Simulation summary

We ran r2SCAN ΔSCF on the C–C complex (C(O)–C(O)) in monoclinic ZrO2 (charge 0, on the O site with 4 Zr at 2.15 to 2.27 Å and the O site with 3 Zr at 2.05 to 2.16 Å, atom: Zr with 5 O at 2.03 to 2.45 Å and 2 C at 2.16 to 2.21 Å, 2.2 Å from the defect) (remark: such values missed their lab check, which had only other elements) and found that its Zr 3d core-electron binding energy shift (ΔCEBE) relative to the pristine lattice is -1.51 eV, its initial-state component of the zirconium 3d XPS chemical shift, referenced to the defect-free host is -1.13 eV and its final-state contribution to the Zr 3d core-level shift relative to the perfect crystal is -0.38 eV.
When the Ca–N complex (Ca(Hf)–N(O)) in monoclinic HfO2 (charge +3, at a 3-fold site of O, C1 symmetry, local vibrational mode: the highest of 2) is calculated with HSE06 at r2SCAN's lattice (remark: its lab check passed, but had no case like this; the structure may be metastable in r2SCAN), the harmonic wavenumber for a supercell of 96 lattice sites with single-k-point sampling is 1044 cm-1.
We ran RPBE on an ordered alloy with Bi on 1 of 8 P sites in InP (space group F-43m) (neutral In8P7Bi cell of symmetry F-43m, in tension along [111], other stresses relaxed) and found that its true stress σ at a tensile strain of 1% is 0.83 GPa, its true stress σ at a tensile strain of 2.5% is 2.05 GPa, its true stress σ at a tensile strain of 5% is 3.95 GPa, its true stress σ at a tensile strain of 7.5% is 5.58 GPa, its true stress σ at a tensile strain of 10% is 6.85 GPa and its true stress σ at a tensile strain of 12.5% is 7.59 GPa.
We ran GGA-PBEsol on an adsorbed antimony cluster of 4 atoms on clean RuAl(110) (lowest-energy 3D or upright configuration) and found that its shortest Sb-Sb distance in the cluster is 2.84 Å, its shortest interatomic distance to Ru in the surface is 2.56 Å, its cluster net charge from Bader analysis is 0.01 e, its total Hirshfeld spin moment of the cluster is 0.0 μB and its E_adh (vs. isolated cluster at its as-adsorbed geometry, positive if bound) is 8.16 eV.
We ran PBEsol ΔSCF on r2SCAN+rVV10 geometries on a C atom (in C7H11NZr; bonded to 3 H and N; one of 2 alike) of the adsorbed product of the step O-H* + O-Zr(C5H5)(NMe2)2* → (O)2Zr(C5H5)(NMe2)* + HNMe2 (earlier: ZrCp(NMe2)3 binds at O-H and loses NMe2 as HNMe2) on amorphous InGaZnO4 surface at a coverage of 6.9 OH per nm² (θ = 0.86 nm⁻²) (remark: not checked against measurements; one small patch, and a learned potential made the glass; the surface is metastable, as it has a lower form; the product may have lower forms) and found that its C 1s binding energy shift with respect to C bound to 3 H and one N in gas-phase CpZr(NMe2)3 is -0.12 eV.
We ran PBE0-D3(BJ)//ωB97X-D3(BJ) on the gas-phase conversion of AlH(CH3)Cl to AlHCl2 via protonolysis by HCl with release of CH4 and found that its 298 K reaction enthalpy is -151.3 kJ/mol.
We ran PBEsol on r2SCAN geometries on a Ta dopant on a Si site (Ta(Si)) in cubic Ru1 Si1 (space group Pm-3m) (remark: not checked against measurements; may not be converged with the cell's size) and found that its Ta impurity formation energy, referenced to bulk Ta and bulk Si is 1.12 eV.
We ran ωB97M-V/SMD//B3LYP-D4 on Ge-O bond breaking by H2O in the water-solvated GeH2(SiH3)-OH cluster model of SiGe (associative route in pure H₂O, 3 explicit waters in addition to the reactants) (remark: this method missed its lab check) and found that its activation free energy at 25 °C (largest rise from the reactants or any earlier minimum) is 104.3 kJ/mol and its log10 of the Eyring rate constant per bond (s⁻¹) in pure water at 25 °C is -5.5.
When the band of the symmetric C-H stretch of CH3 bonded to Al (one mode per cell) at the reacting site after the step AlHMe2 → AlMe2* + H* on clean Mo(110) (cell area 1.1 nm²) is calculated with GGA-PBEsol (remark: such values missed their lab check in r2SCAN+rVV10; the product may have lower forms), the harmonic vibrational wavenumber ν̃ is 2943 cm-1.
When the surface reaction CCHCHC_ads → CHCHC_ads + C_ads at the Al-terminated (10-11) surface of Ni2Al3 is calculated with rev-vdW-DF2 (remark: not checked against measurements), the energy change of the surface reaction, each species adsorbed on its own is -0.36 eV.
We ran HSE06 on Ni on Hf's site in HfSiO4 (space group I41/amd) (remark: this method missed its lab check on levels) and found that its emission linewidth at 300 K for electron capture by the -1 charge state is 0.71 eV.
When the reactant complex of the gas-phase oxidative addition Pt(acac)2 + N2H4 → Pt(acac)2(NH2)2 (singlet; acac: acetylacetonate) is calculated with ωB97M-V//ωB97X-D3(BJ) (remark: not checked against measurements), the 298 K enthalpy referenced to the isolated reactants is -27.9 kJ/mol.
When the reaction P-O + HCl → P-Cl + H-O of one molecule with one P-O bond in BPSG oxide with atomic ratios B/Si = 3/14 and P/Si = 2/14 (simulation cell Si28B6P4O75) (at a single typical bond 1.56 Å long, where the attacked phosphorus has 4 P–O bonds and the leaving oxygen has 1 O–P and 1 O–Si bonds 147° apart) is calculated with r2SCAN+rVV10 (remark: not checked against measurements; the glass is a bond-switching model), the ΔE(free molecule + empty glass → pre-reaction complex) is -0.01 eV.
When the band of the rock of NH2 bonded to Si (3 modes per cell) at the reacting site after the step N-H* + Hf(MeCp)2Me(OMe) → N-Hf(MeCp)2(OMe)* + CH4 on (0001) face of beta-Si3N4 carrying 6.0 NH2 sites and 6.0 NH sites per nm² (cell area 1.5 nm²) is calculated with rev-vdW-DF2 (remark: not checked against measurements; the product may have lower forms), the out-of-plane IR intensity per cell is 2.9 km/mol.
When Fe diffusion via vacancies in tetragonal Al3 Ru2 (space group I4/mmm) (substituting for Al, as a complex with a vacant Al site) is calculated with RPBE on r2SCAN geometries (remark: not checked against measurements; an upper bound; activation energies built on it missed their lab check), the migration energy in the (001) plane is 0.78 eV, the upper bound on the migration barrier for three-dimensional diffusion is 2.91 eV and the highest saddle-point energy for solute jumps, relative to the most stable solute–vacancy pair is 0.55 eV.
We ran r2SCAN+rVV10 on a surface Zn atom (bonded to 4 O; 1.3 Å below the adsorbate-free surface's top heavy atom; one of 2 alike) beside the adsorbed product of the step OH* + H2S → SH* + H2O on hydroxylated wurtzite ZnO(0001), with 5.6 bridging OH per nm² (coverage 0.92 per nm²) (remark: the slab has an unscreened polarization field; the product may have lower forms) and found that its shortest Zn–O bond is 1.96 Å and its Zn-O bond length (max) is 2.08 Å.